Simulation summary

crystal & system & functional & remark & result \\
\hline
interstitial H in amorphous In-Ga oxide (In:Ga = 1:5) & 180-atom sample no. 7 & DD-PBE0 + transition-state theory with r²SCAN prefactors & a learned potential made the glass; the activation energy is too high, to judge by measurements & log10 of the effective defect diffusivity in cm²/s at 100 °C, Fermi level at the conduction band minimum, including trapping at charge -1 -21.5; log10 of the effective defect diffusivity in cm²/s at 200 °C, Fermi level at the conduction band minimum, including trapping at charge -1 -17.2; log10 of the effective defect diffusivity in cm²/s at 300 °C, Fermi level at the conduction band minimum, including trapping at charge -1 -14.3; log10 of the effective defect diffusivity in cm²/s at 400 °C, Fermi level at the conduction band minimum, including trapping at charge -1 -12.3 \\
H interstitial in amorphous Ga-Zn-O (Ga:Zn = 2:1) & N = 168 atoms, sample 3 & HSE06 (relaxed in HSE06) + transition-state theory with r²SCAN prefactors & a learned potential made the glass; the activation energy is too high, to judge by measurements & log10 of the effective defect diffusivity in cm²/s at 100 °C, Fermi level at the conduction band minimum, including trapping at charge -1 -19.0; log10 of the effective defect diffusivity in cm²/s at 200 °C, Fermi level at the conduction band minimum, including trapping at charge -1 -15.3; log10 of the effective defect diffusivity in cm²/s at 300 °C, Fermi level at the conduction band minimum, including trapping at charge -1 -13.0; log10 of the effective defect diffusivity in cm²/s at 400 °C, Fermi level at the conduction band minimum, including trapping at charge -1 -11.3 \\
V_O defect in amorphous Ga-Zn oxide, Ga/Zn = 1/5 & N = 150 atoms, sample 2 & r²SCAN + transition-state theory & a learned potential made the glass; not checked against measurements & log10 of the defect diffusion coefficient in cm²/s for charge state +2 at 100 °C -24.6; log10 of the defect diffusion coefficient in cm²/s for charge state +2 at 200 °C -19.6; log10 of the defect diffusion coefficient in cm²/s for charge state +2 at 300 °C -16.4; log10 of the defect diffusion coefficient in cm²/s for charge state +2 at 400 °C -14.1 \\
an O vacancy in amorphous InGaZnO4 of low density (4.75 g/cm³) & 168-atom sample no. 2 & HISS + transition-state theory with r²SCAN prefactors & a learned potential made the glass; not checked against measurements & log10 of the defect diffusion coefficient in cm²/s for charge state +2 at 100 °C -28.3; log10 of the defect diffusion coefficient in cm²/s for charge state +2 at 200 °C -22.3; log10 of the defect diffusion coefficient in cm²/s for charge state +2 at 300 °C -18.4; log10 of the defect diffusion coefficient in cm²/s for charge state +2 at 400 °C -15.7 \\
vacant O site in amorphous In–Ga–Zn oxide (In:Ga:Zn = 5:1:6) & sample mean & r²SCAN + transition-state theory & a learned potential made the glass; not checked against measurements & log10 of the defect diffusion coefficient in cm²/s for charge state +2 at 100 °C -17.5; log10 of the defect diffusion coefficient in cm²/s for charge state +2 at 200 °C -14.1; log10 of the defect diffusion coefficient in cm²/s for charge state +2 at 300 °C -12.0; log10 of the defect diffusion coefficient in cm²/s for charge state +2 at 400 °C -10.5 \\
an O vacancy in amorphous In-Zn oxide (In:Zn = 1:1) & 162-atom sample no. 3 & HSE06 (relaxed in HSE06) + transition-state theory with r²SCAN prefactors & a learned potential made the glass; not checked against measurements & log10 of the defect diffusion coefficient in cm²/s for charge state +2 at 100 °C -15.5; log10 of the defect diffusion coefficient in cm²/s for charge state +2 at 200 °C -12.9; log10 of the defect diffusion coefficient in cm²/s for charge state +2 at 300 °C -11.2; log10 of the defect diffusion coefficient in cm²/s for charge state +2 at 400 °C -10.1 \\
V_O defect in amorphous Ga-Zn oxide, Ga/Zn = 1/2 & N = 156 atoms, sample 3 & HSE06 + transition-state theory with r²SCAN prefactors & a learned potential made the glass; not checked against measurements; corrected for the glass's own relaxation & log10 of the effective defect diffusivity in cm²/s at 100 °C, Fermi level at the conduction band minimum, including trapping at charge 0 -25.8; log10 of the effective defect diffusivity in cm²/s at 200 °C, Fermi level at the conduction band minimum, including trapping at charge 0 -20.3; log10 of the effective defect diffusivity in cm²/s at 300 °C, Fermi level at the conduction band minimum, including trapping at charge 0 -16.8; log10 of the effective defect diffusivity in cm²/s at 400 °C, Fermi level at the conduction band minimum, including trapping at charge 0 -14.3 \\
vacant O site in amorphous In–Ga–Zn oxide (In:Ga:Zn = 1:1:4) & sample mean & HSE06 (relaxed in HSE06) + transition-state theory with r²SCAN prefactors & a learned potential made the glass; not checked against measurements & log10 of the defect diffusion coefficient in cm²/s for charge state +2 at 100 °C -21.7; log10 of the defect diffusion coefficient in cm²/s for charge state +2 at 200 °C -17.3; log10 of the defect diffusion coefficient in cm²/s for charge state +2 at 300 °C -14.5; log10 of the defect diffusion coefficient in cm²/s for charge state +2 at 400 °C -12.5 \\
H interstitial in amorphous In-Ga-O (In:Ga = 1:1) & N = 180 atoms, sample 7 & HSE06 + transition-state theory with r²SCAN prefactors & a learned potential made the glass; the activation energy is too high, to judge by measurements & log10 of the defect diffusion coefficient in cm²/s for charge state +1 at 100 °C -23.1; log10 of the defect diffusion coefficient in cm²/s for charge state +1 at 200 °C -18.4; log10 of the defect diffusion coefficient in cm²/s for charge state +1 at 300 °C -15.4; log10 of the defect diffusion coefficient in cm²/s for charge state +1 at 400 °C -13.2 \\
hydrogen interstitial (H_i) in a-In-Ga-Zn-O with In:Ga:Zn = 3:2:1 & sample mean & HSE06 + transition-state theory with r²SCAN prefactors & a learned potential made the glass; the activation energy is too high, to judge by measurements & log10 of the effective defect diffusivity in cm²/s at 100 °C, Fermi level at the conduction band minimum, including trapping at charge -1 -17.4; log10 of the effective defect diffusivity in cm²/s at 200 °C, Fermi level at the conduction band minimum, including trapping at charge -1 -14.0; log10 of the effective defect diffusivity in cm²/s at 300 °C, Fermi level at the conduction band minimum, including trapping at charge -1 -11.8; log10 of the effective defect diffusivity in cm²/s at 400 °C, Fermi level at the conduction band minimum, including trapping at charge -1 -10.2 \\
V_O defect in amorphous Ga-Zn oxide, Ga/Zn = 5/1 & N = 174 atoms, sample 2 & HSE06 + transition-state theory with r²SCAN prefactors & a learned potential made the glass; not checked against measurements & log10 of the effective defect diffusivity in cm²/s at 100 °C, Fermi level at the conduction band minimum, including trapping at charge 0 -30.7; log10 of the effective defect diffusivity in cm²/s at 200 °C, Fermi level at the conduction band minimum, including trapping at charge 0 -24.2; log10 of the effective defect diffusivity in cm²/s at 300 °C, Fermi level at the conduction band minimum, including trapping at charge 0 -20.0; log10 of the effective defect diffusivity in cm²/s at 400 °C, Fermi level at the conduction band minimum, including trapping at charge 0 -17.1 \\
an O vacancy in amorphous In-Ga-Zn oxide (In:Ga:Zn = 1:1:2) & 162-atom sample no. 4 & r²SCAN + transition-state theory & a learned potential made the glass; not checked against measurements; corrected for the glass's own relaxation & log10 of the effective defect diffusivity in cm²/s at 100 °C, Fermi level at the conduction band minimum, including trapping at charge 0 -15.5; log10 of the effective defect diffusivity in cm²/s at 200 °C, Fermi level at the conduction band minimum, including trapping at charge 0 -12.5; log10 of the effective defect diffusivity in cm²/s at 300 °C, Fermi level at the conduction band minimum, including trapping at charge 0 -10.7; log10 of the effective defect diffusivity in cm²/s at 400 °C, Fermi level at the conduction band minimum, including trapping at charge 0 -9.5 \\
V_O defect in amorphous In-Ga oxide, In/Ga = 1/2 & N = 180 atoms, sample 4 & HISS + transition-state theory with r²SCAN prefactors & a learned potential made the glass; not checked against measurements; corrected for the glass's own relaxation & log10 of the effective defect diffusivity in cm²/s at 100 °C, Fermi level at the conduction band minimum, including trapping at charge 0 -26.6; log10 of the effective defect diffusivity in cm²/s at 200 °C, Fermi level at the conduction band minimum, including trapping at charge 0 -21.0; log10 of the effective defect diffusivity in cm²/s at 300 °C, Fermi level at the conduction band minimum, including trapping at charge 0 -17.4; log10 of the effective defect diffusivity in cm²/s at 400 °C, Fermi level at the conduction band minimum, including trapping at charge 0 -14.8 \\
V_O defect in amorphous Ga-Zn oxide, Ga/Zn = 1/1 & N = 162 atoms, sample 7 & r²SCAN + transition-state theory & a learned potential made the glass; not checked against measurements & log10 of the effective defect diffusivity in cm²/s at 100 °C, Fermi level at the conduction band minimum, including trapping at charge 0 -22.6; log10 of the effective defect diffusivity in cm²/s at 200 °C, Fermi level at the conduction band minimum, including trapping at charge 0 -18.1; log10 of the effective defect diffusivity in cm²/s at 300 °C, Fermi level at the conduction band minimum, including trapping at charge 0 -15.2; log10 of the effective defect diffusivity in cm²/s at 400 °C, Fermi level at the conduction band minimum, including trapping at charge 0 -13.2 \\
interstitial H in amorphous In-Ga-Zn oxide (In:Ga:Zn = 4:1:1) & 174-atom sample no. 4 & HSE06 (relaxed in HSE06) + transition-state theory with r²SCAN prefactors & a learned potential made the glass; the activation energy is too high, to judge by measurements & log10 of the defect diffusion coefficient in cm²/s for charge state +1 at 100 °C -19.3; log10 of the defect diffusion coefficient in cm²/s for charge state +1 at 200 °C -15.3; log10 of the defect diffusion coefficient in cm²/s for charge state +1 at 300 °C -12.7; log10 of the defect diffusion coefficient in cm²/s for charge state +1 at 400 °C -10.9 \\
hydrogen interstitial (H_i) in a-In-Ga-Zn-O with In:Ga:Zn = 5:1:3 & N = 168 atoms, sample 5 & HSE06 + transition-state theory with r²SCAN prefactors & a learned potential made the glass; the activation energy is too high, to judge by measurements & log10 of the defect diffusion coefficient in cm²/s for charge state +1 at 100 °C -22.5; log10 of the defect diffusion coefficient in cm²/s for charge state +1 at 200 °C -17.7; log10 of the defect diffusion coefficient in cm²/s for charge state +1 at 300 °C -14.6; log10 of the defect diffusion coefficient in cm²/s for charge state +1 at 400 °C -12.4 \\
an O vacancy in amorphous In-Zn oxide (In:Zn = 2:1) & 168-atom sample no. 5 & HSE06 + transition-state theory with r²SCAN prefactors & a learned potential made the glass; not checked against measurements; corrected for the glass's own relaxation & log10 of the defect diffusion coefficient in cm²/s for charge state +2 at 100 °C -14.7; log10 of the defect diffusion coefficient in cm²/s for charge state +2 at 200 °C -11.6; log10 of the defect diffusion coefficient in cm²/s for charge state +2 at 300 °C -9.6; log10 of the defect diffusion coefficient in cm²/s for charge state +2 at 400 °C -8.3 \\
interstitial H in amorphous In-Ga-Zn oxide (In:Ga:Zn = 2:3:1) & 174-atom sample no. 2 & r²SCAN + transition-state theory & a learned potential made the glass; the activation energy is too high, to judge by measurements & log10 of the defect diffusion coefficient in cm²/s for charge state +1 at 100 °C -23.1; log10 of the defect diffusion coefficient in cm²/s for charge state +1 at 200 °C -18.4; log10 of the defect diffusion coefficient in cm²/s for charge state +1 at 300 °C -15.5; log10 of the defect diffusion coefficient in cm²/s for charge state +1 at 400 °C -13.4 \\
V_O defect in amorphous In-Zn oxide, In/Zn = 5/1 & sample mean & HSE06 + transition-state theory with r²SCAN prefactors & a learned potential made the glass; not checked against measurements & log10 of the effective defect diffusivity in cm²/s at 100 °C, Fermi level at the conduction band minimum, including trapping at charge 0 -17.1; log10 of the effective defect diffusivity in cm²/s at 200 °C, Fermi level at the conduction band minimum, including trapping at charge 0 -13.8; log10 of the effective defect diffusivity in cm²/s at 300 °C, Fermi level at the conduction band minimum, including trapping at charge 0 -11.6; log10 of the effective defect diffusivity in cm²/s at 400 °C, Fermi level at the conduction band minimum, including trapping at charge 0 -10.2 \\
interstitial H in amorphous In-Ga-Zn oxide (In:Ga:Zn = 1:2:1) & 171-atom sample no. 1 & r²SCAN + transition-state theory & a learned potential made the glass; the activation energy is too high, to judge by measurements & log10 of the defect diffusion coefficient in cm²/s for charge state +1 at 100 °C -19.1; log10 of the defect diffusion coefficient in cm²/s for charge state +1 at 200 °C -15.2; log10 of the defect diffusion coefficient in cm²/s for charge state +1 at 300 °C -12.7; log10 of the defect diffusion coefficient in cm²/s for charge state +1 at 400 °C -10.9 \\
H interstitial in amorphous In-Zn-O (In:Zn = 1:5) & N = 150 atoms, sample 6 & HSE06 (relaxed in HSE06) + transition-state theory with r²SCAN prefactors & a learned potential made the glass; the activation energy is too high, to judge by measurements; the highest saddle's energy is only estimated & log10 of the defect diffusion coefficient in cm²/s for charge state +1 at 100 °C -14.5; log10 of the defect diffusion coefficient in cm²/s for charge state +1 at 200 °C -11.8; log10 of the defect diffusion coefficient in cm²/s for charge state +1 at 300 °C -10.1; log10 of the defect diffusion coefficient in cm²/s for charge state +1 at 400 °C -8.9 \\
a-Ga$_2$O$_3$ with interstitial H & N = 180 atoms, sample 7 & HSE06 (relaxed in HSE06) + transition-state theory with r²SCAN prefactors & a learned potential made the glass; the activation energy is too high, to judge by measurements & log10 of the defect diffusion coefficient in cm²/s for charge state +1 at 100 °C -17.7; log10 of the defect diffusion coefficient in cm²/s for charge state +1 at 200 °C -14.4; log10 of the defect diffusion coefficient in cm²/s for charge state +1 at 300 °C -12.2; log10 of the defect diffusion coefficient in cm²/s for charge state +1 at 400 °C -10.7 \\
hydrogen interstitial (H_i) in a-In-Ga-Zn-O with In:Ga:Zn = 2:1:1 & sample mean & HSE06 + transition-state theory with r²SCAN prefactors & a learned potential made the glass; the activation energy is too high, to judge by measurements & log10 of the effective defect diffusivity in cm²/s at 100 °C, Fermi level at the conduction band minimum, including trapping at charge -1 -18.6; log10 of the effective defect diffusivity in cm²/s at 200 °C, Fermi level at the conduction band minimum, including trapping at charge -1 -14.9; log10 of the effective defect diffusivity in cm²/s at 300 °C, Fermi level at the conduction band minimum, including trapping at charge -1 -12.6; log10 of the effective defect diffusivity in cm²/s at 400 °C, Fermi level at the conduction band minimum, including trapping at charge -1 -10.9 \\
V_O defect in amorphous In-Zn oxide, In/Zn = 1/3 & N = 153 atoms, sample 1 & HSE06 (relaxed in HSE06) + transition-state theory with r²SCAN prefactors & a learned potential made the glass; not checked against measurements & log10 of the defect diffusion coefficient in cm²/s for charge state +2 at 100 °C -13.2; log10 of the defect diffusion coefficient in cm²/s for charge state +2 at 200 °C -10.7; log10 of the defect diffusion coefficient in cm²/s for charge state +2 at 300 °C -9.2; log10 of the defect diffusion coefficient in cm²/s for charge state +2 at 400 °C -8.2 \\
vacant O site in amorphous In–Ga–Zn oxide (In:Ga:Zn = 2:1:3) & N = 162 atoms, sample 5 & DD-PBE0 + transition-state theory with r²SCAN prefactors & a learned potential made the glass; not checked against measurements & log10 of the defect diffusion coefficient in cm²/s for charge state +2 at 100 °C -20.9; log10 of the defect diffusion coefficient in cm²/s for charge state +2 at 200 °C -17.0; log10 of the defect diffusion coefficient in cm²/s for charge state +2 at 300 °C -14.5; log10 of the defect diffusion coefficient in cm²/s for charge state +2 at 400 °C -12.6 \\
an O vacancy in amorphous In-Ga-Zn oxide (In:Ga:Zn = 1:4:1) & 174-atom sample no. 6 & r²SCAN + transition-state theory & a learned potential made the glass; not checked against measurements & log10 of the defect diffusion coefficient in cm²/s for charge state +2 at 100 °C -22.5; log10 of the defect diffusion coefficient in cm²/s for charge state +2 at 200 °C -18.1; log10 of the defect diffusion coefficient in cm²/s for charge state +2 at 300 °C -15.3; log10 of the defect diffusion coefficient in cm²/s for charge state +2 at 400 °C -13.3 \\
vacant O site in amorphous In–Ga–Zn oxide (In:Ga:Zn = 3:1:2) & N = 168 atoms, sample 5 & DD-PBE0 + transition-state theory with r²SCAN prefactors & a learned potential made the glass; not checked against measurements; the highest saddle's energy is only estimated & log10 of the defect diffusion coefficient in cm²/s for charge state +2 at 100 °C -15.4; log10 of the defect diffusion coefficient in cm²/s for charge state +2 at 200 °C -12.4; log10 of the defect diffusion coefficient in cm²/s for charge state +2 at 300 °C -10.5; log10 of the defect diffusion coefficient in cm²/s for charge state +2 at 400 °C -9.2 \\
vacant O site in amorphous In–Ga–Zn oxide (In:Ga:Zn = 1:3:6) & sample mean & HSE06 + transition-state theory with r²SCAN prefactors & a learned potential made the glass; not checked against measurements & log10 of the effective defect diffusivity in cm²/s at 100 °C, Fermi level at the conduction band minimum, including trapping at charge 0 -23.6; log10 of the effective defect diffusivity in cm²/s at 200 °C, Fermi level at the conduction band minimum, including trapping at charge 0 -18.8; log10 of the effective defect diffusivity in cm²/s at 300 °C, Fermi level at the conduction band minimum, including trapping at charge 0 -15.7; log10 of the effective defect diffusivity in cm²/s at 400 °C, Fermi level at the conduction band minimum, including trapping at charge 0 -13.5 \\
interstitial H in amorphous In-Ga-Zn oxide (In:Ga:Zn = 3:1:1) & 168-atom sample no. 4 & DD-PBE0 + transition-state theory with r²SCAN prefactors & a learned potential made the glass; the activation energy is too high, to judge by measurements & log10 of the defect diffusion coefficient in cm²/s for charge state +1 at 100 °C -16.5; log10 of the defect diffusion coefficient in cm²/s for charge state +1 at 200 °C -13.5; log10 of the defect diffusion coefficient in cm²/s for charge state +1 at 300 °C -11.6; log10 of the defect diffusion coefficient in cm²/s for charge state +1 at 400 °C -10.1 \\